Computed values

AlAs (aluminum arsenide), complex formed by a vacancy on the aluminum sublattice and hydrogen in an interstitial position (V_Al–H_i), ground-state configuration in each charge state by HSE (remark: not checked against measurements) => lowest principal value of the elastic dipole (positive if it expands the crystal) (charge -1, Fermi level at the valence band top) -4.2 eV, middle principal value of the elastic dipole (positive if it expands the crystal) (charge -1, Fermi level at the valence band top) -0.8 eV, highest principal value of the elastic dipole (positive if it expands the crystal) (charge -1, Fermi level at the valence band top) 0.7 eV
4H-silicon carbide, complex formed by fluorine at the carbon position and titanium at the silicon position (F_C–Ti_Si), ground-state configuration in each charge state by DD-r²SCAN (remark: not checked against measurements) => lowest principal value of the elastic dipole (positive if it expands the crystal) (charge +1, Fermi level at the valence band top) 1.5 eV, middle principal value of the elastic dipole (positive if it expands the crystal) (charge +1, Fermi level at the valence band top) 8.5 eV, highest principal value of the elastic dipole (positive if it expands the crystal) (charge +1, Fermi level at the valence band top) 21.7 eV
HfSiO4 (hafnium silicate) (#141), complex formed by lanthanum at the hafnium position and a vacancy on the oxygen sublattice (La_Hf–V_O), ground-state configuration in each charge state by DD-r²SCAN (remark: not checked against measurements) => lowest principal value of the elastic dipole (positive if it expands the crystal) (charge -1, Fermi level at the valence band top) 14.1 eV, middle principal value of the elastic dipole (positive if it expands the crystal) (charge -1, Fermi level at the valence band top) 21.9 eV, highest principal value of the elastic dipole (positive if it expands the crystal) (charge -1, Fermi level at the valence band top) 22.5 eV
HfO2 (hafnium oxide) (#29), complex formed by fluorine at the oxygen position and magnesium at the hafnium position (F_O–Mg_Hf), ground-state configuration in each charge state by HSE (remark: not checked against measurements) => lowest principal value of the elastic dipole (positive if it expands the crystal) (charge -3, Fermi level at the valence band top) 1.8 eV, middle principal value of the elastic dipole (positive if it expands the crystal) (charge -3, Fermi level at the valence band top) 7.2 eV, highest principal value of the elastic dipole (positive if it expands the crystal) (charge -3, Fermi level at the valence band top) 19.9 eV
AlN (aluminum nitride), complex formed by hafnium at the aluminum position and zirconium at the aluminum position (Hf_Al–Zr_Al), ground-state configuration in each charge state by r²SCAN (remark: not checked against measurements) => lowest principal value of the elastic dipole (positive if it expands the crystal) (charge -1, Fermi level at the valence band top) 7.3 eV, middle principal value of the elastic dipole (positive if it expands the crystal) (charge -1, Fermi level at the valence band top) 32.9 eV, highest principal value of the elastic dipole (positive if it expands the crystal) (charge -1, Fermi level at the valence band top) 36.6 eV
zinc-blende boron nitride, complex formed by silicon at the boron position and silicon at the boron position (Si_B–Si_B), ground-state configuration in each charge state by HSE (remark: not checked against measurements) => lowest principal value of the elastic dipole (positive if it expands the crystal) (charge 0) 28.3 eV, middle principal value of the elastic dipole (positive if it expands the crystal) (charge 0) 39.9 eV, highest principal value of the elastic dipole (positive if it expands the crystal) (charge 0) 40.9 eV
α-alumina, complex formed by calcium at the aluminum position and magnesium at the aluminum position (Ca_Al–Mg_Al), ground-state configuration in each charge state by HSE (remark: the pair may not be bound; not checked against measurements) => lowest principal value of the elastic dipole (positive if it expands the crystal) (charge -2, Fermi level at the valence band top) 11.3 eV, middle principal value of the elastic dipole (positive if it expands the crystal) (charge -2, Fermi level at the valence band top) 36.9 eV, highest principal value of the elastic dipole (positive if it expands the crystal) (charge -2, Fermi level at the valence band top) 38.8 eV
α-quartz silica, complex formed by hafnium at the silicon position and fluorine in an interstitial position (Hf_Si–F_i), ground-state configuration in each charge state by r²SCAN (remark: not checked against measurements) => lowest principal value of the elastic dipole (positive if it expands the crystal) (charge -1, Fermi level at the valence band top) 4.8 eV, middle principal value of the elastic dipole (positive if it expands the crystal) (charge -1, Fermi level at the valence band top) 8.5 eV, highest principal value of the elastic dipole (positive if it expands the crystal) (charge -1, Fermi level at the valence band top) 16.4 eV
rutile GeO2 (P42/mnm), N on O's site next to N on O's site, in its lowest form at each charge by HSE (remark: the supercell may bias an open shell's anisotropy; not checked against measurements) => lowest principal value of the elastic dipole (positive if it expands the crystal) (charge 0) 4.9 eV, middle principal value of the elastic dipole (positive if it expands the crystal) (charge 0) 7.3 eV, highest principal value of the elastic dipole (positive if it expands the crystal) (charge 0) 8.7 eV
rhombohedral perovskite lanthanum aluminate, cobalt in an interstitial position (Co_i), at the global minimum of its migration energy profile by GGA-PBEsol (remark: rough, as the host's stress is far from linear; a rival form or path lies close; the supercell may bias an open shell's anisotropy; depends on the cell's size; not checked against measurements) => lowest principal value of the elastic dipole (positive if it expands the crystal) (charge 0) 8.5 eV, middle principal value of the elastic dipole (positive if it expands the crystal) (charge 0) 15.2 eV, highest principal value of the elastic dipole (positive if it expands the crystal) (charge 0) 21.2 eV
monoclinic zirconia, complex formed by fluorine at the oxygen position and titanium at the zirconium position (F_O–Ti_Zr), ground-state configuration in each charge state by DD-r²SCAN (remark: the supercell may bias an open shell's anisotropy; not checked against measurements) => lowest principal value of the elastic dipole (positive if it expands the crystal) (charge -1, Fermi level at the valence band top) -1.6 eV, middle principal value of the elastic dipole (positive if it expands the crystal) (charge -1, Fermi level at the valence band top) -0.4 eV, highest principal value of the elastic dipole (positive if it expands the crystal) (charge -1, Fermi level at the valence band top) 5.0 eV
beta-gallium oxide (#12), complex formed by calcium at the gallium position and a vacancy on the oxygen sublattice (Ca_Ga–V_O), ground-state configuration in each charge state by r²SCAN (remark: not checked against measurements) => lowest principal value of the elastic dipole (positive if it expands the crystal) (charge -1, Fermi level at the valence band top) 3.4 eV, middle principal value of the elastic dipole (positive if it expands the crystal) (charge -1, Fermi level at the valence band top) 8.6 eV, highest principal value of the elastic dipole (positive if it expands the crystal) (charge -1, Fermi level at the valence band top) 8.9 eV